amorphous In-Zn oxide (In:Zn = 1:3), O atom (bonded to 2 In and 2 Zn; 3.17 Å from the defect) at an O vacancy with one H 3.5 Å away (charge -1; as H on metal; the missing O was bonded to 1 In and 3 Zn; the metals nearest to the vacant site are Zn at 1.5 Å, Zn at 2.0 Å, Zn at 2.1 Å, In at 2.1 Å and In at 3.5 Å) | HSE06 on r²SCAN geometries (remark: such values missed their lab check; a learned potential made the glass; it may ionize in a larger cell; metals trap two of the electrons, and in HSE06 such forms are almost never as stable as charge +1; the sign means little, as η is near 1) | ¹⁷O quadrupole coupling constant (C_Q): 2.29 MHz
a-InGaZnO (In:Ga:Zn = 2:3:1), O atom (bonded to 1 In and 2 Ga; 2.95 Å from the defect) at interstitial H (charge -1; as a hydroxyl; nearest metals Ga at 2.3 Å, In at 2.8 Å, In at 2.8 Å, In at 2.9 Å and Ga at 2.9 Å) | r2SCAN (remark: such values missed their lab check; a learned potential made the glass; metals trap two of the electrons, and in HSE06 such forms are almost never as stable as charge +1; includes a lasting rearrangement of the glass) | ¹⁷O quadrupole coupling constant (C_Q): 5.09 MHz | EFG asymmetry parameter η: 0.31
a-InGaZnO (In:Ga:Zn = 2:1:1), O atom (bonded to 1 Ga and 2 Zn; 3.11 Å from the defect) at an O vacancy holding one H (charge -1; as H on metal; the missing O was bonded to 1 In, 1 Ga and 1 Zn; nearest metals Ga at 1.5 Å, In at 1.9 Å, Zn at 2.4 Å, Ga at 3.4 Å and Ga at 3.6 Å) | r2SCAN (remark: such values missed their lab check; a learned potential made the glass; it may ionize in a larger cell; metals trap two of the electrons, and in HSE06 such forms are almost never as stable as charge +1) | ¹⁷O quadrupole coupling constant (C_Q): 4.20 MHz | EFG asymmetry parameter η: 0.65
non-crystalline InGaZnO4 formed by cooling at 3 kelvin per picosecond, O atom (bonded to 1 In and 3 Zn at 1.89 to 2.21 Å), quenched structure 6, no defects | HSE06 on r²SCAN geometries (remark: such values missed their lab check; a learned potential made the glass) | ¹⁷O quadrupole coupling constant (C_Q): -1.76 MHz
amorphous In-Ga-O with In:Ga = 1:1, O atom (bonded to 2 In and 2 Ga; 3.42 Å from the defect) at interstitial H (charge +1; as a hydroxyl; nearest metals In at 2.4 Å, Ga at 2.4 Å, Ga at 2.5 Å, In at 2.6 Å and In at 3.8 Å) | LAK on r²SCAN geometries (remark: such values missed their lab check; a learned potential made the glass) | ¹⁷O quadrupole coupling constant (C_Q): 3.10 MHz
amorphous Ga-Zn-O with Ga:Zn = 2:1, O atom (bonded to 3 Ga at 1.86 to 1.89 Å), quenched structure 7, no defects | HSE06 on r²SCAN geometries (remark: such values missed their lab check; a learned potential made the glass) | ¹⁷O quadrupole coupling constant (C_Q): 6.14 MHz
a-InGaZnO (In:Ga:Zn = 3:2:1), O atom (bonded to 1 In, 1 Ga and 1 Zn at 1.85 to 2.17 Å), quenched structure 6, no defects | HSE06 on r²SCAN geometries (remark: such values missed their lab check; a learned potential made the glass) | ¹⁷O quadrupole coupling constant (C_Q): 5.03 MHz
amorphous In-Ga-Zn oxide (In:Ga:Zn = 2:1:3), O atom (bonded to 1 In and 3 Zn at 1.90 to 2.06 Å), defect-free, quenched sample 3 | HSE06 on r²SCAN geometries (remark: such values missed their lab check; a learned potential made the glass) | ¹⁷O quadrupole coupling constant (C_Q): 1.84 MHz
amorphous In-Ga-Zn oxide (In:Ga:Zn = 5:1:6), O atom (bonded to 3 In and 1 Zn at 1.98 to 2.28 Å), defect-free, quenched sample 7 | HSE06 on r²SCAN geometries (remark: such values missed their lab check; a learned potential made the glass) | ¹⁷O quadrupole coupling constant (C_Q): -1.75 MHz
amorphous In-Ga-Zn oxide (In:Ga:Zn = 4:1:1), O atom (bonded to 4 In; 2.74 Å from the defect) at an O vacancy with one H 3.5 Å away (charge -1; as H on metal; the missing O was bonded to 2 In and 1 Ga; the metals nearest to the vacant site are In at 1.7 Å, In at 1.8 Å, In at 2.1 Å, In at 3.0 Å and In at 3.6 Å) | HSE06 on r²SCAN geometries (remark: such values missed their lab check; a learned potential made the glass; it may ionize in a larger cell; metals trap two of the electrons, and in HSE06 such forms are almost never as stable as charge +1) | ¹⁷O quadrupole coupling constant (C_Q): 3.37 MHz
a-InGaZnO (In:Ga:Zn = 3:1:2), O atom (bonded to 1 In, 1 Ga and 2 Zn; 3.51 Å from the defect) at interstitial H (charge -1; as a hydroxyl; nearest metals Ga at 2.4 Å, Ga at 2.5 Å, In at 2.6 Å, In at 2.7 Å and Zn at 3.2 Å) | r2SCAN (remark: such values missed their lab check; a learned potential made the glass; it may ionize in a larger cell; metals trap two of the electrons, and in HSE06 such forms are almost never as stable as charge +1) | ¹⁷O quadrupole coupling constant (C_Q): 1.70 MHz | EFG asymmetry parameter η: 0.07
amorphous Ga-Zn-O with Ga:Zn = 1:2, O atom (bonded to 2 Ga and 1 Zn at 1.85 to 1.90 Å), quenched structure 4, no defects | r2SCAN (remark: such values missed their lab check; a learned potential made the glass) | ¹⁷O quadrupole coupling constant (C_Q): 5.74 MHz | EFG asymmetry parameter η: 0.68
a-InGaZnO (In:Ga:Zn = 1:4:1), O atom (bonded to 2 In and 2 Zn at 1.96 to 2.26 Å), quenched structure 8, no defects | r2SCAN (remark: such values missed their lab check; a learned potential made the glass; the sign means little, as η is near 1) | ¹⁷O quadrupole coupling constant (C_Q): 1.93 MHz | EFG asymmetry parameter η: 0.93
amorphous In-Zn-O with In:Zn = 1:1, O atom (bonded to 1 In and 2 Zn at 1.87 to 2.03 Å), quenched structure 5, no defects | r2SCAN (remark: such values missed their lab check; a learned potential made the glass) | ¹⁷O quadrupole coupling constant (C_Q): 4.52 MHz | EFG asymmetry parameter η: 0.82
amorphous Ga-Zn-O with Ga:Zn = 5:1, O atom (bonded to 3 Ga; to 4 Ga without the defect; 2.93 Å from the defect) at an O vacancy with one H 2.1 Å away (charge -1; as H on metal; the missing O was bonded to 3 Ga; the metals nearest to the vacant site are Ga at 1.5 Å, Ga at 1.7 Å, Ga at 2.5 Å, Ga at 3.5 Å and Zn at 3.5 Å) | LAK on r²SCAN geometries (remark: such values missed their lab check; a learned potential made the glass; metals trap two of the electrons) | ¹⁷O quadrupole coupling constant (C_Q): 3.73 MHz
amorphous In-Ga-O with In:Ga = 1:5, O atom (bonded to 1 In and 2 Ga; 3.36 Å from the defect) at interstitial H (charge -1; as a hydroxyl; nearest metals Ga at 2.3 Å, Ga at 2.8 Å, Ga at 2.8 Å, Ga at 2.8 Å and Ga at 3.2 Å) | LAK on r²SCAN geometries (remark: such values missed their lab check; a learned potential made the glass; the structure isn't a minimum in HSE06; metals trap two of the electrons, and in HSE06 such forms are almost never as stable as charge +1) | ¹⁷O quadrupole coupling constant (C_Q): 4.26 MHz